Calculated properties

Task: estimate the r²SCAN+U result for KV4O8(PO4)·4H2O (#13).
Answer: net moment 0.00 μB per atom

Q: What does r²SCAN+U give for Ni6Fe10O21 (#147)?
A: The net moment is 0.00 μB per atom.

Q: What does r2SCAN meta-GGA give for YTi4N5 (#11)?
A: The net moment is 0.00 μB per atom.

Q: What does r2SCAN meta-GGA give for Mo3Mn2C (#4)?
A: The net moment is 0.48 μB per atom.

Task: estimate the r2SCAN meta-GGA result for NiS2 (#58).
Answer: net moment 0.00 μB per atom

Q: What does r2SCAN meta-GGA give for Nb2N3 (#115)?
A: The net moment is 0.00 μB per atom.

Task: estimate the r²SCAN+rVV10 result for InGeTe (#166).
Answer: net moment 0.00 μB per atom

Task: estimate the r2SCAN meta-GGA result for Ag2ZnSiS4 (#31).
Answer: net moment 0.00 μB per atom

Q: What does r2SCAN meta-GGA give for LiV4O6 (Ia-3) (remark: the magnetic order is undecided)?
A: The net moment is 0.00 μB per atom.

Q: What does r2SCAN meta-GGA give for Sr2Ga2TiTa2O10 (#44)?
A: The net moment is 0.00 μB per atom.

Task: estimate the r2SCAN meta-GGA result for Li2Sr2O3 (#139).
Answer: net moment 0.00 μB per atom

Q: What does r²SCAN+U give for NiPd2O3 (#1)?
A: The net moment is 0.12 μB per atom.

Q: What does r2SCAN meta-GGA give for CuSi3 (#51)?
A: The net moment is 0.00 μB per atom.

Q: What does r2SCAN meta-GGA give for Hf3PtC2 (#164)?
A: The net moment is 0.00 μB per atom.

Task: estimate the DFT (PBEsol) result for SrCrC2 (#194).
Answer: net moment 0.00 μB per atom

Task: estimate the r²SCAN+rVV10 result for MnCrVS3 (P6322).
Answer: net moment 0.17 μB per atom

Q: What does r²SCAN+rVV10 give for Sm2NiGeRu2O12 (#149) (remark: 4f moments left out)?
A: The net moment is 0.00 μB per atom.

Task: estimate the r2SCAN meta-GGA result for NbO2F (#15).
Answer: net moment 0.00 μB per atom

Task: estimate the r²SCAN+rVV10 result for Mg3BiAs2P (P63/mmc).
Answer: net moment 0.00 μB per atom

Task: estimate the r2SCAN meta-GGA result for MgTa2N4 (#9).
Answer: net moment 0.00 μB per atom

Task: estimate the r2SCAN meta-GGA result for Cs2GeSi (#112).
Answer: net moment 0.00 μB per atom

Q: What does r2SCAN meta-GGA give for Y4Mn3Al5 (#187)?
A: The net moment is 0.00 μB per atom.

Task: estimate the r2SCAN meta-GGA result for Ga8C (#4).
Answer: net moment 0.00 μB per atom

Task: estimate the r²SCAN+rVV10 result for TlOsO3 (#148).
Answer: net moment 0.00 μB per atom

Task: estimate the r2SCAN meta-GGA result for OsNbO4 (C2/m).
Answer: net moment 0.00 μB per atom

Task: estimate the r²SCAN+U result for Cu3NiO5 (#1).
Answer: net moment 0.07 μB per atom

Q: What does r2SCAN meta-GGA give for Hf4PtSi5 (#83)?
A: The net moment is 0.00 μB per atom.

Q: What does r2SCAN meta-GGA give for Na4Mg4Pb3 (C2/m)?
A: The net moment is 0.00 μB per atom.

Task: estimate the r2SCAN meta-GGA result for PbPd2TiO5 (#51).
Answer: net moment 0.00 μB per atom

Q: What does r²SCAN+rVV10 give for IrTaNbO7 (#9)?
A: The net moment is 0.00 μB per atom.

Q: What does r2SCAN meta-GGA give for Nb4Mn3Ge (I4/mmm)?
A: The net moment is 0.00 μB per atom.

Task: estimate the r2SCAN meta-GGA result for BaSnNbN3 (#107).
Answer: net moment 0.00 μB per atom